Relaxed structures from a DFT study of P on B's site at the As core of the 90° Shockley partial in BAs (F-43m)

They can include metastable forms and reference structures, such as a clean host or a free molecule. Learned potentials proposed many of the starting structures, and made any amorphous part.

The defect in the dipole's cell (As288B287P), relaxed in r2SCAN:
576
Lattice="16.5858 -16.6472 0.0114 18.557 16.6472 -0.0169 0 0 13.5337" pbc="T T T"
As 17.341 -14.207 0.028
B 19.249 -13.498 0.026
As 13.3 -11.445 0.019
As 19.159 -11.427 0.019
B 15.25 -10.738 0.021
B 21.073 -10.708 0.013
As 9.294 -8.659 0.016
As 15.21 -8.657 0.016
As 21.039 -8.658 0.01
B 17.165 -7.968 0.015
As 17.177 -5.894 0.015
As 22.973 -5.936 0.004
B 24.912 -5.3 0.02
B 7.258 -5.17 0.011
B 13.268 -5.174 0.01
B 19.136 -5.209 0.012
As 24.934 -3.274 0.021
As 30.627 -3.193 0.019
As 7.192 -3.076 0.005
As 13.34 -3.087 0.012
As 19.207 -3.14 0.014
B 26.845 -2.593 0.036
B 21.168 -2.464 0.007
B 3.217 -2.429 0.026
B 15.352 -2.416 0.013
As 26.633 -0.576 0.001
As 21.319 -0.398 -0.002
As 32.328 -0.374 0.012
As 15.562 -0.341 0.026
B 17.544 0.348 0.01
B 30.367 0.282 0.032
B 1 0.353 0.039
As 23.425 2.274 -0.003
As 17.771 2.422 0.013
As 30.027 2.357 0.02
As 6.496 2.488 0.008
As 12.06 2.555 0.025
B 19.757 3.12 0.011
B 31.959 3.126 0.015
B 13.996 3.181 0.011
As 14.072 5.232 0.008
As 19.875 5.195 0.009
As 25.857 5.296 0.004
B 16.015 5.909 0.007
B 21.86 5.879 0.011
B 27.887 5.859 0.004
As 10.252 7.981 -0.009
As 16.048 7.97 0.006
As 21.899 7.965 0.008
B 12.188 8.649 0.008
B 17.99 8.664 0.004
B 23.869 8.657 0.008
As 12.177 10.69 0.018
As 17.973 10.735 0.003
As 23.858 10.756 0.003
B 14.096 11.398 0.001
B 19.912 11.434 0.003
As 19.839 13.51 0.005
B 15.936 14.186 0.002
As 2.998 -0.339 0.069
B 6.747 0.393 0.08
B 11.602 0.571 0.299
B 9.951 0.566 0.995
As 9.328 2.542 1.528
As 10.305 -3.005 1.592
B 7.366 5.968 1.644
As 14.429 -14.218 1.717
B 16.35 -13.501 1.718
As 16.248 -11.429 1.712
As 22.045 -11.398 1.695
B 12.278 -10.78 1.711
B 18.181 -10.732 1.709
As 12.246 -8.67 1.703
As 18.141 -8.661 1.706
As 23.934 -8.65 1.679
B 8.296 -7.96 1.713
B 14.22 -7.968 1.709
B 20.081 -7.966 1.703
B 25.877 -8.003 1.695
As 25.874 -5.977 1.701
As 14.231 -5.875 1.71
As 20.091 -5.903 1.704
As 8.293 -5.833 1.699
B 27.793 -5.28 1.724
B 16.212 -5.196 1.709
B 22.038 -5.228 1.697
B 10.284 -5.123 1.651
As 22.096 -3.162 1.701
As 27.788 -3.235 1.738
As 4.246 -3.102 1.72
As 16.287 -3.117 1.714
B 24.047 -2.51 1.703
B 29.685 -2.501 1.711
B 6.202 -2.365 1.732
B 12.386 -2.353 1.686
B 18.272 -2.433 1.709
As 29.387 -0.459 1.693
As 18.44 -0.357 1.714
As 24.159 -0.417 1.701
B 20.422 0.331 1.702
B 33.25 0.343 1.698
B 14.688 0.365 1.73
As 14.89 2.442 1.706
As 20.679 2.402 1.713
As 3.648 2.453 1.711
B 28.957 2.987 1.713
B 16.85 3.129 1.707
B 22.715 3.086 1.745
B 5.523 3.194 1.69
B 11.177 3.309 1.686
As 28.85 5.117 1.707
As 16.957 5.201 1.7
As 22.838 5.172 1.703
As 11.204 5.312 1.692
B 24.843 5.841 1.739
B 13.14 5.942 1.696
B 18.919 5.895 1.701
As 13.156 7.979 1.698
As 18.96 7.971 1.698
As 24.875 7.972 1.705
B 15.087 8.665 1.696
B 20.919 8.665 1.699
As 15.069 10.721 1.695
As 20.908 10.749 1.697
B 16.992 11.425 1.694
B 22.862 11.458 1.697
As 16.921 13.492 1.692
B 18.833 14.201 1.694
As 18.629 16.292 1.7
As 12.725 -0.282 1.771
B 26.182 0.212 1.827
B 3.973 0.374 1.773
As 6.039 -0.266 1.871
As 26.869 2.198 1.892
As 9.846 -0.237 3.03
B 9.406 -2.298 3.293
B 30.375 0.294 3.337
B 8.352 3.279 3.25
As 8.333 5.301 3.314
As 17.346 -14.205 3.41
B 19.252 -13.492 3.41
As 13.303 -11.446 3.403
As 19.16 -11.426 3.401
B 15.252 -10.738 3.402
B 21.078 -10.721 3.394
As 9.285 -8.682 3.4
As 15.212 -8.659 3.399
As 21.042 -8.665 3.392
B 11.256 -7.953 3.389
B 17.168 -7.968 3.398
B 22.972 -7.982 3.377
As 17.181 -5.894 3.398
As 22.972 -5.943 3.386
As 11.259 -5.834 3.372
B 24.913 -5.317 3.385
B 13.254 -5.16 3.402
B 19.141 -5.205 3.396
B 7.31 -5.109 3.4
As 24.924 -3.298 3.389
As 30.639 -3.191 3.392
As 13.306 -3.064 3.411
As 19.216 -3.134 3.397
As 7.299 -2.972 3.395
B 21.177 -2.452 3.393
B 3.201 -2.433 3.404
B 15.334 -2.409 3.411
As 21.327 -0.377 3.392
As 32.345 -0.371 3.387
As 2.98 -0.341 3.419
B 23.279 0.283 3.382
B 1.006 0.355 3.399
B 11.788 0.397 3.446
B 17.537 0.351 3.427
As 23.7 2.34 3.424
As 17.773 2.424 3.404
As 30.031 2.365 3.397
As 12.023 2.483 3.374
As 6.473 2.557 3.396
B 13.971 3.145 3.394
B 19.759 3.121 3.409
B 31.965 3.127 3.388
As 25.854 5.117 3.429
As 14.06 5.211 3.387
As 19.881 5.198 3.393
B 27.85 5.837 3.398
B 16.008 5.896 3.39
B 21.869 5.884 3.397
B 10.252 5.972 3.376
As 10.253 7.996 3.385
As 16.044 7.96 3.386
As 21.908 7.975 3.389
B 12.192 8.653 3.388
B 17.986 8.659 3.389
B 23.884 8.677 3.396
As 12.185 10.691 3.394
As 17.971 10.73 3.385
As 23.886 10.789 3.385
B 14.102 11.399 3.39
B 19.908 11.429 3.387
As 19.832 13.504 3.384
B 15.946 14.188 3.383
B 26.829 -2.607 3.465
As 15.536 -0.334 3.45
B 25.813 2.992 3.477
As 26.568 -0.613 3.713
B 6.929 0.562 3.697
B 8.572 0.557 4.405
As 24.255 -0.563 4.947
As 9.19 2.523 4.929
As 10.291 -3.006 5.043
As 29.538 -0.406 5.043
B 7.374 5.956 5.031
As 14.424 -14.221 5.101
B 16.348 -13.504 5.102
As 16.246 -11.431 5.096
As 22.043 -11.389 5.093
B 12.294 -10.748 5.09
B 18.18 -10.733 5.094
As 12.259 -8.654 5.081
As 18.14 -8.663 5.09
As 23.939 -8.651 5.065
B 8.29 -7.968 5.091
B 14.227 -7.959 5.088
B 20.079 -7.971 5.085
B 25.875 -7.984 5.084
As 25.875 -5.953 5.09
As 14.24 -5.873 5.087
As 20.089 -5.911 5.086
As 8.291 -5.844 5.087
B 27.812 -5.304 5.104
B 16.22 -5.194 5.089
B 22.032 -5.24 5.078
B 10.276 -5.126 5.068
As 27.807 -3.276 5.123
As 22.085 -3.19 5.081
As 4.226 -3.12 5.088
As 16.301 -3.118 5.092
B 24.026 -2.574 5.072
B 29.674 -2.504 5.079
B 6.16 -2.369 5.085
B 18.287 -2.428 5.09
B 12.336 -2.348 5.124
As 18.479 -0.353 5.103
B 20.456 0.342 5.09
B 33.277 0.344 5.074
B 3.852 0.37 5.125
As 27.008 2.332 5.149
As 14.874 2.442 5.096
As 20.718 2.413 5.091
As 3.646 2.46 5.092
B 16.846 3.125 5.093
B 22.742 3.095 5.091
B 28.979 3.084 5.09
B 5.528 3.214 5.093
B 11.127 3.179 5.06
As 11.175 5.239 5.062
As 16.956 5.2 5.085
As 22.844 5.177 5.086
As 28.893 5.17 5.084
B 13.119 5.906 5.076
B 18.92 5.891 5.085
B 24.844 5.854 5.093
As 13.145 7.957 5.076
As 18.959 7.967 5.081
As 24.873 7.963 5.083
B 15.083 8.645 5.076
B 20.918 8.658 5.082
As 15.072 10.701 5.072
As 20.904 10.74 5.077
B 16.994 11.419 5.077
B 22.855 11.444 5.077
As 16.929 13.49 5.072
B 18.844 14.2 5.079
As 18.664 16.295 5.084
As 5.803 -0.286 5.176
As 12.491 -0.258 5.247
B 27.571 0.289 5.236
B 14.569 0.372 5.154
As 8.678 -0.266 6.408
B 9.136 -2.329 6.667
As 21.423 -0.38 6.743
B 23.464 0.295 6.718
B 30.426 0.294 6.733
As 23.748 2.362 6.748
B 8.349 3.258 6.662
As 8.324 5.285 6.718
As 17.348 -14.206 6.796
B 19.255 -13.494 6.795
As 13.3 -11.443 6.785
As 19.163 -11.423 6.786
B 15.25 -10.736 6.787
B 21.078 -10.702 6.78
As 9.287 -8.679 6.782
As 15.211 -8.655 6.783
As 21.046 -8.649 6.777
B 11.261 -7.963 6.769
B 17.168 -7.965 6.782
B 22.981 -7.962 6.76
As 11.274 -5.855 6.752
As 17.183 -5.889 6.782
As 22.99 -5.914 6.77
B 24.936 -5.259 6.782
B 7.257 -5.17 6.777
B 13.266 -5.175 6.778
B 19.145 -5.202 6.779
As 24.97 -3.209 6.79
As 30.649 -3.22 6.757
As 7.192 -3.077 6.772
As 13.341 -3.088 6.78
As 19.225 -3.129 6.781
B 26.916 -2.59 6.832
B 3.219 -2.429 6.795
B 15.354 -2.415 6.782
B 21.197 -2.449 6.773
As 32.375 -0.376 6.76
As 3.006 -0.338 6.843
As 15.569 -0.34 6.798
B 1.015 0.354 6.814
B 6.746 0.393 6.847
B 17.555 0.35 6.785
As 17.785 2.423 6.782
As 30.017 2.368 6.781
As 6.496 2.488 6.776
As 12.059 2.555 6.792
B 25.822 3.016 6.772
B 19.777 3.117 6.781
B 31.956 3.127 6.779
B 13.992 3.183 6.777
As 25.853 5.131 6.768
As 14.071 5.233 6.774
As 19.884 5.193 6.777
B 27.847 5.844 6.767
B 10.25 5.95 6.751
B 16.014 5.909 6.774
B 21.869 5.874 6.778
As 10.252 7.98 6.757
As 16.048 7.969 6.772
As 21.903 7.961 6.775
B 12.193 8.636 6.77
B 17.99 8.664 6.771
B 23.873 8.654 6.774
As 12.187 10.67 6.778
As 17.975 10.734 6.77
As 23.859 10.752 6.77
B 14.106 11.377 6.758
B 19.913 11.433 6.771
As 19.842 13.509 6.773
B 15.95 14.179 6.762
As 27.227 -0.592 7.07
B 11.6 0.571 7.066
B 9.95 0.566 7.761
As 29.49 -0.555 8.328
As 9.327 2.542 8.295
As 23.934 -8.648 8.446
B 10.283 -5.124 8.417
As 10.304 -3.005 8.358
B 7.367 5.969 8.411
As 14.431 -14.218 8.478
B 16.352 -13.5 8.484
As 16.249 -11.428 8.477
As 22.046 -11.397 8.462
B 12.269 -10.781 8.474
B 18.183 -10.73 8.476
As 12.244 -8.67 8.466
As 18.144 -8.658 8.472
B 8.293 -7.962 8.473
B 14.219 -7.968 8.475
B 20.085 -7.961 8.469
B 25.875 -8 8.46
As 25.874 -5.972 8.468
As 14.233 -5.874 8.475
As 20.099 -5.897 8.47
As 8.293 -5.837 8.463
B 27.811 -5.333 8.492
B 16.216 -5.194 8.475
B 22.048 -5.216 8.465
As 27.814 -3.316 8.519
As 4.246 -3.103 8.488
As 16.295 -3.114 8.479
As 22.118 -3.149 8.468
B 29.708 -2.581 8.456
B 24.073 -2.489 8.479
B 6.202 -2.365 8.499
B 12.385 -2.353 8.452
B 18.286 -2.428 8.473
As 18.484 -0.355 8.472
As 24.249 -0.407 8.463
As 12.724 -0.282 8.536
B 20.496 0.335 8.458
B 33.248 0.343 8.463
B 3.976 0.375 8.544
B 14.687 0.367 8.495
As 26.749 2.307 8.486
As 14.89 2.443 8.47
As 20.739 2.405 8.464
As 3.65 2.454 8.479
B 28.891 2.982 8.462
B 16.85 3.13 8.468
B 22.78 3.071 8.466
B 5.525 3.195 8.458
B 11.176 3.308 8.453
As 28.841 5.118 8.457
As 16.957 5.202 8.466
As 22.857 5.163 8.465
As 11.203 5.311 8.459
B 24.858 5.835 8.469
B 13.14 5.939 8.463
B 18.92 5.895 8.464
As 13.157 7.974 8.466
As 18.96 7.971 8.464
As 24.879 7.956 8.463
B 15.087 8.662 8.463
B 20.92 8.664 8.463
As 15.071 10.716 8.463
As 20.908 10.747 8.464
B 16.993 11.421 8.461
B 22.863 11.457 8.462
As 16.922 13.487 8.458
B 18.834 14.199 8.462
As 18.631 16.29 8.472
As 6.041 -0.266 8.64
B 26.223 0.278 8.585
As 9.845 -0.236 9.796
B 8.352 3.278 10.017
B 22.972 -7.978 10.144
As 11.26 -5.832 10.136
B 9.406 -2.298 10.059
As 32.297 -0.384 10.125
B 30.269 0.292 10.113
As 30.012 2.37 10.125
As 12.023 2.483 10.14
B 19.764 3.118 10.141
B 31.96 3.118 10.144
As 8.333 5.3 10.08
B 21.872 5.88 10.149
B 10.251 5.971 10.142
B 23.884 8.677 10.145
As 23.886 10.789 10.15
B 15.941 14.18 10.149
As 17.344 -14.206 10.177
B 19.251 -13.492 10.178
As 13.298 -11.449 10.163
As 19.16 -11.426 10.168
B 15.249 -10.742 10.167
B 21.078 -10.72 10.16
As 9.286 -8.679 10.161
As 15.211 -8.66 10.164
As 21.043 -8.663 10.159
B 11.257 -7.951 10.153
B 17.168 -7.968 10.163
As 17.184 -5.892 10.163
As 22.975 -5.937 10.155
B 24.914 -5.303 10.156
B 13.255 -5.159 10.167
B 19.145 -5.202 10.161
B 7.31 -5.109 10.164
As 24.94 -3.277 10.165
As 30.638 -3.204 10.176
As 13.308 -3.063 10.176
As 19.226 -3.131 10.162
As 7.299 -2.972 10.161
B 26.859 -2.612 10.199
B 3.199 -2.434 10.172
B 15.337 -2.408 10.173
B 21.192 -2.447 10.161
As 21.383 -0.375 10.167
As 2.977 -0.341 10.189
As 15.542 -0.334 10.208
B 23.364 0.282 10.181
B 1 0.354 10.17
B 11.787 0.397 10.211
B 17.548 0.351 10.177
As 23.715 2.344 10.188
As 17.777 2.424 10.158
As 6.474 2.557 10.164
B 25.81 3.015 10.183
B 13.97 3.146 10.159
As 25.854 5.131 10.178
As 14.059 5.212 10.155
As 19.883 5.196 10.153
B 27.851 5.843 10.154
B 16.007 5.897 10.157
As 10.252 7.994 10.151
As 16.042 7.962 10.156
As 21.909 7.973 10.152
B 12.194 8.64 10.161
B 17.985 8.659 10.155
As 12.187 10.671 10.173
As 17.969 10.73 10.155
B 14.1 11.388 10.16
B 19.906 11.429 10.154
As 19.829 13.503 10.153
As 26.621 -0.605 10.362
B 6.93 0.561 10.464
B 8.572 0.558 11.172
As 27.143 2.278 11.706
As 9.191 2.523 11.696
As 12.263 -8.651 11.845
As 23.937 -8.654 11.831
B 25.873 -7.988 11.849
B 22.03 -5.239 11.848
B 10.278 -5.124 11.834
As 10.292 -3.004 11.809
B 20.441 0.335 11.841
B 33.22 0.339 11.842
As 20.674 2.407 11.84
B 22.689 3.1 11.819
B 29.04 3.102 11.847
B 11.128 3.18 11.827
As 11.175 5.239 11.83
As 16.955 5.199 11.849
As 28.902 5.181 11.837
B 13.119 5.906 11.847
B 18.92 5.89 11.846
B 24.829 5.87 11.829
B 7.373 5.954 11.797
As 18.959 7.966 11.846
As 24.869 7.984 11.843
B 15.081 8.649 11.848
B 20.918 8.658 11.845
As 15.067 10.707 11.85
As 20.903 10.74 11.843
B 16.989 11.422 11.846
B 22.855 11.444 11.842
As 16.92 13.494 11.847
B 18.836 14.2 11.846
As 18.633 16.291 11.842
As 14.41 -14.224 11.863
B 16.339 -13.509 11.867
As 16.242 -11.435 11.862
As 22.042 -11.39 11.86
B 12.302 -10.744 11.856
B 18.177 -10.736 11.86
As 18.138 -8.665 11.856
B 8.294 -7.964 11.852
B 14.23 -7.958 11.854
B 20.077 -7.972 11.851
As 25.869 -5.96 11.857
As 14.24 -5.872 11.852
As 20.087 -5.911 11.852
As 8.292 -5.84 11.852
B 27.804 -5.302 11.871
B 16.219 -5.195 11.854
As 27.789 -3.271 11.886
As 22.087 -3.185 11.852
As 4.226 -3.121 11.854
As 16.299 -3.119 11.855
B 24.03 -2.567 11.858
B 29.659 -2.508 11.86
B 6.16 -2.37 11.851
B 18.284 -2.431 11.852
B 12.337 -2.347 11.889
As 24.29 -0.546 11.856
As 18.469 -0.357 11.856
As 29.492 -0.426 11.86
As 5.803 -0.287 11.942
B 27.561 0.258 11.909
B 3.852 0.37 11.892
B 14.57 0.372 11.914
As 14.875 2.441 11.859
As 3.644 2.459 11.859
B 16.847 3.124 11.85
B 5.527 3.213 11.86
As 22.83 5.182 11.852
As 13.144 7.957 11.851
As 12.492 -0.258 12.01
As 8.678 -0.266 13.175
B 9.137 -2.328 13.434
B 8.349 3.258 13.429
B 11.272 -7.958 13.537
B 22.971 -7.976 13.527
As 11.275 -5.851 13.519
B 23.292 0.239 13.511
P 25.802 2.932 13.519
As 8.324 5.285 13.484
B 10.25 5.95 13.518
